r2SCAN+rVV10 gives the (100) face of Bi4PtRh3SrK (P-1) a surface formation energy of 0.79 J/m2. r2SCAN+U predicts that the (11-1) face of WLuO4 (P2/c) has a surface formation energy of 0.93 J/m2. PBEsol gives the (311) face of calcium scandate (Fd-3m) a surface formation energy of 1.28 J/m2. r2SCAN predicts that the (001) face of Pd4Ni4W3 (C2/m) (nonmagnetic calculation) has a surface formation energy of 1.95 J/m2. r2SCAN gives the (21-31) face of RhNi2Mg3La3 (P-62m) (nonmagnetic calculation) a surface formation energy of 0.99 J/m2. PBEsol predicts that the (11-1) face of HfB2O5 (P2_1/c) has a surface formation energy of 1.11 J/m2. In experiments on TiO2 (rutile, P42/mnm), the mean surface energy is 2.2 J/m² (surface enthalpy). r2SCAN gives the (001) face of titania (C2/m) a surface formation energy of 0.46 J/m2. r2SCAN+rVV10 predicts that the (0001) face of Zn4CuLaSr3Na2GeSi4 (R3m) has a surface formation energy of 0.24 J/m2.